Simulation summary

| formula | case | theory | remark | result |
|---|---|---|---|---|
| bare (100) face of TiN | reaction Mo(cht)(CO)3 → Mo(cht)(CO)2* + CO* (and then CO leaves to the gas; Mo(cht)(CO)3 = tricarbonyl(cycloheptatriene)molybdenum) at a full inhibitor layer of ethanol (bound by EtOH → C2H5O* + ½ H2; 6.7 per nm²), less one molecule per cell,, slab cell with a surface area of 1.78 nm² | rev-vdW-DF2//r²SCAN+rVV10 | not checked against measurements; from a constrained structure, not a true saddle | transition-state energy (relative to the separated reactants) 1.44 eV; activation barrier (from the adsorbed state) 1.97 eV; shift of the transition-state energy by the inhibitor (inhibited less uninhibited surface, each at its best site) 2.02 eV |
| amorphous HfO2 with 6.7 OH per nm², carrying the product of O-H* + Ru(cymene)(chd) → O-Ru(cymene)(chd·H)* | reaction Ru(cymene)(chd·H)* + H2 → RuH(cymene)* + chd·H2, 1.19 nm² cell | ωB97M-V//r²SCAN+rVV10 | not checked against measurements; one patch of a glass that a learned potential made | reaction energy (from the separated reactants to the adsorbed products) 1.20 eV; reaction energy (from the separated reactants to the separated products) 1.57 eV; desorption energy of the gaseous product 0.37 eV |
| Cu2O(100) with 5.6 bridging OH per nm² (a model of copper's native oxide), carrying the product of O-H* + MoOF4 → O-MoOF3* + HF | reaction MoOF3* + H2 → MoHF3(OH)*, 1.43 nm² cell, gas at 10 Pa | transition-state theory on HSE06-D3(BJ)//r²SCAN+rVV10 | not checked against measurements; its electronic state is in doubt; the precursor's own reaction is doubtful; the product can fall back, so it assumes a further step that takes 1 s; with estimated vibrations | log10 of the net rate per site in s⁻¹, ignoring competing reactions (150 °C) -24.6; log10 of the net rate per site in s⁻¹, ignoring competing reactions (250 °C) -22.2; log10 of the net rate per site in s⁻¹, ignoring competing reactions (350 °C) -20.5; log10 of the net rate per site in s⁻¹, ignoring competing reactions (450 °C) -19.3 |
| bare Ru(0001) | reaction Ru(C6H6)(chd) → Ru(chd)* + C6H6* (Ru(C6H6)(chd) = (benzene)(1,3-cyclohexadiene)ruthenium) at a full inhibitor layer of bis(dimethylamino)dimethylsilane (bound by SiMe2(NMe2)2 → SiC6H17N2* + ½ H2; 1.9 per nm²), 1.57 nm² cell | r²SCAN+rVV10 | not checked against measurements; the inhibitors move aside, over an unknown barrier; the top may be a constrained point on the way into the layer | transition-state energy (relative to the separated reactants) 0.52 eV |
| a-Si3N4 slab terminated by NH2 (4.3 nm⁻²) and NH (4.3 nm⁻²) | reaction N-H* + Ru(EtCp)2 → N-Ru(EtCp)* + EtCpH (Ru(EtCp)2 = bis(ethylcyclopentadienyl)ruthenium) at a full inhibitor layer of (3-aminopropyl)triethoxysilane (bound by APTES → SiC9H22NO3* + H*; 1.7 per nm²), less one molecule per cell,, surface cell area 1.16 nm², p = 10 Pa | transition-state theory on optB88-vdW//r²SCAN+rVV10 | not checked against measurements; its edge-sharing tetrahedra may be unusually reactive; one patch of a glass that a learned potential made; the separated products may be too high; the slab has a lower form; with estimated vibrations | Arrhenius activation energy of desorption of the gaseous product (250 °C) 1.05 eV; log10 of the rate constant of desorption of the gaseous product in s⁻¹ (250 °C) 8.3 |
| Co native oxide surface model: wurtzite CoO(0001), 5.7 OH/nm², all bridging | reaction O-H* + HfCp2Me2 → O-Hf(C5H5)Me2* + CpH (HfCp2Me2 = bis(cyclopentadienyl)dimethylhafnium), surface cell area 1.40 nm², p = 10 Pa | transition-state theory on HSE06-D3(BJ)//r²SCAN+rVV10 | r2SCAN+rVV10 missed its lab check on sticking probabilities; a lower path may exist; with estimated vibrations | log10 of the net rate per site in s⁻¹, ignoring competing reactions (150 °C) -2.4; log10 of the net rate per site in s⁻¹, ignoring competing reactions (250 °C) -2.2; log10 of the net rate per site in s⁻¹, ignoring competing reactions (350 °C) -2.0; log10 of the net rate per site in s⁻¹, ignoring competing reactions (450 °C) -1.9 |
| H–Si(110) (every top-layer Si singly H-terminated) | reaction MoCl5 → MoCl5* (in which the surface's Si-Si bond parts), surface cell area 1.25 nm², p = 10 Pa | transition-state theory on optB88-vdW//r²SCAN+rVV10 | r2SCAN+rVV10 missed its lab check on sticking probabilities; the product can fall back, so it assumes a further step that takes 1 s; with estimated vibrations | log10 of the net rate per site in s⁻¹, ignoring competing reactions (150 °C) -15.3; log10 of the net rate per site in s⁻¹, ignoring competing reactions (250 °C) -15.0; log10 of the net rate per site in s⁻¹, ignoring competing reactions (350 °C) -14.8; log10 of the net rate per site in s⁻¹, ignoring competing reactions (450 °C) -14.6 |
| amorphous Al2O3 with 7.2 OH per nm² | reaction SiH3Cl → SiH3* + Cl* (with one of the surface's OH pulled off it and onto the Si in the product's settled form, so that the unit has no bond to the surface), 1.11 nm² cell, gas at 10 Pa | transition-state theory on optB88-vdW//r²SCAN+rVV10 | r2SCAN+rVV10 missed its lab check on sticking probabilities; a lower path may exist; a product has no bond to the surface, and might desorb; includes a surface proton's move; one patch of a glass that a learned potential made; the product can fall back, so it assumes a further step that takes 1 s; the slab has a lower form; with estimated vibrations | log10 of the net rate per site in s⁻¹, ignoring competing reactions (150 °C) -4.4; log10 of the net rate per site in s⁻¹, ignoring competing reactions (250 °C) -4.0; log10 of the net rate per site in s⁻¹, ignoring competing reactions (350 °C) -5.4; log10 of the net rate per site in s⁻¹, ignoring competing reactions (450 °C) -6.6 |
| a-WO3 surface (4.1 OH nm⁻²) representing the native oxide of tungsten | reaction Mo(MeCp)(CO)2(NO) → Mo(CO)2(NO)* + MeCp* (Mo(MeCp)(CO)2(NO) = dicarbonyl(methylcyclopentadienyl)(nitrosyl)molybdenum), slab cell with a surface area of 1.46 nm² | optB88-vdW//r²SCAN+rVV10 | not checked against measurements; one patch of a glass that a learned potential made | reaction energy (from the separated reactants to the adsorbed products) 0.01 eV |
| bare CoSi2(111), ending in a Si-Co-Si trilayer versus amorphous Si3N4 with 4.3 NH2 and 4.3 NH per nm² | initial uptake of MoF6 with no inhibitor, p_precursor = 10 Pa | transition-state theory on rev-vdW-DF2//r²SCAN+rVV10 (no better than guessing on published processes) | this method missed its lab check on sticking probabilities; first steps on ideal surfaces, not a film's selectivity; one patch of a glass that a learned potential made; the limits are for a further step that takes 1 s or no time; the slab has a lower form; this approach missed its lab check on selectivity; uptake on CoSi2(111) may be too high | lower limit of log10 of the uptake rate on CoSi2(111) over that on Si3N4 (550 °C) 0.6; upper limit of log10 of the uptake rate on CoSi2(111) over that on Si3N4 (550 °C) 3.3 |
| clean tungsten (110) surface | reaction C4H11Si* → C4H9* + H2Si* at a full inhibitor layer of butylsilane (bound by SiH3(nBu) → SiC4H11* + ½ H2; 4.7 per nm²), slab cell with a surface area of 1.48 nm² | r²SCAN+rVV10 | this method missed its lab check on layers' densities and losses; the products may lie far above their lowest places | reaction energy (to the adsorbed products) 1.71 eV |
| hydroxylated wurtzite ZnO(0001) (5.6 bridging OH/nm²) | reaction [C6H6N]* + Ru(EtCp)2 → EtCp* + [C6H6N]Ru(EtCp) (Ru(EtCp)2 = bis(ethylcyclopentadienyl)ruthenium) at a full inhibitor layer of aniline (bound by aniline + OH* → C6H6N* + H2O; 4.9 per nm²), surface cell area 1.44 nm², p = 10 Pa | transition-state theory on r²SCAN+rVV10 | not checked against measurements; a surface atom is drawn up, over an unknown barrier; from a constrained structure, not a true saddle; the polar slab has an unscreened field; with estimated vibrations | Arrhenius activation energy of the reaction from the adsorbed state (250 °C) 5.84 eV; log10 of the prefactor of the reaction from the adsorbed state in s⁻¹ (250 °C) 13.6; log10 of the rate constant of the reaction from the adsorbed state in s⁻¹ (250 °C) -42.6; log10 of the reaction probability per collision (250 °C) -54.4 |